amorphous Si2N2O, F on N's site, mean over sites, Fermi level at the valence band's top, against F2 molecules and N2 molecules; r²SCAN (remark: the same calculation in HSE06 failed its lab check in oxides; a learned potential made the glass; a lower structure may be missing); formation energy (charge +2): -2.64 eV; formation energy (charge +1): -1.34 eV; formation energy (charge 0): -0.50 eV
a-La20Al20O60 (at.%), interstitial Au (Au_i), site-averaged, EF at VBM, μ_Au from fcc Au; r²SCAN (remark: the same calculation in HSE06 failed its lab check; a learned potential made the glass); formation energy (charge +3): 0.74 eV; formation energy (charge +2): 1.06 eV; formation energy (charge +1): 1.23 eV; formation energy (charge 0): 3.82 eV; formation energy (charge -1): 5.59 eV
amorphous Si3N4, N vacancy, mean over sites, Fermi level at the valence band's top, against N2 molecules; HSE06 (remark: this method failed its lab check in oxides; a learned potential made the glass; a lower structure may be missing); formation energy (charge +1): 0.67 eV; formation energy (charge 0): 3.08 eV; formation energy (charge -1): 5.66 eV